Simulation summary

We ran HSE06 hybrid DFT on a gold-for-aluminum substitution ($\mathrm{Au_{Al}}$) in AlTi$_3$ (space group P6$_3$/mmc) (1 of 6 replaced) and found that its computed gap between filled and empty levels is 0.000 eV.
When neutral antisite aluminum on the gallium sublattice ($\mathrm{Al_{Ga}}$) (site 5 of 5) in AlGa$_7$N$_6$P$_2$ (space group Pm) (supercell of 32 atoms) is calculated with DFT-LDA, the computed gap between filled and empty levels is 0.000 eV.
When Nb$_{12}$CS$_{15}$ (space group Pm) is calculated with HSE06 hybrid DFT, the computed gap between filled and empty levels is 0.000 eV.
We ran DFT (PBEsol) on Cr substituting for Ni in NiTl2OsO6 (space group Fm-3m) (1 in 4) (remark: not the ground state; doubtful: the moment doesn't fit the electron count, so bands are partly filled on this k-mesh) and found that its computed gap between filled and empty levels is 0.000 eV.
We ran RS-DDH on SnAg$_2$MgSe$_4$ (space group I$\bar{4}$2m) and found that its computed gap between filled and empty levels is 1.003 eV.
We ran HSE06 hybrid DFT on a neutral phosphorus vacancy defect ($\mathrm{Vac_{P}}$) (site 1 of 4) in In$_6$NP$_4$As (space group P3m1) (supercell of 36 atoms) and found that its computed gap between filled and empty levels is 0.000 eV.
When RuMgLi$_2$O$_4$ (space group P2/m) is calculated with CAM-B3LYP, the computed gap between filled and empty levels is 5.310 eV and the largest spin moment on one atom is 1.333 μB.
We ran HSE06 hybrid DFT on MoSn2O6 (space group P42/mnm) and found that its computed gap between filled and empty levels is 1.587 eV and its largest spin moment on one atom is 1.274 μB.
When a neutral Nb vacancy (4-fold site) in ZnTiNb2O8 (space group P2) (24-atom cell) is calculated with DD-RSH-CAM, the computed gap between filled and empty levels is 1.075 eV, the net spin moment of the cell is 5 μB and the largest spin moment on one atom is 1.169 μB.
When Y$_3$La$_5$Sb$_8$ (space group R$\bar{3}$m) is calculated with r2SCAN meta-GGA, the computed gap between filled and empty levels is 0.000 eV.
When a molybdenum-for-tantalum substitution ($\mathrm{Mo_{Ta}}$) in Al$_2$Ta$_3$C (space group P4$_1$32) (1 of 12 replaced) is calculated with HSE06 hybrid DFT, the computed gap between filled and empty levels is 0.000 eV.
We ran r2SCAN50 on an oxygen-for-fluorine substitution ($\mathrm{O_{F}}$) in TlNaCs$_2$F$_6$ (space group Fm$\bar{3}$m) (4.17% O substitution) and found that its computed gap between filled and empty levels is 8.238 eV, its net spin moment of the cell is 1 μB and its largest spin moment on one atom is 0.796 μB.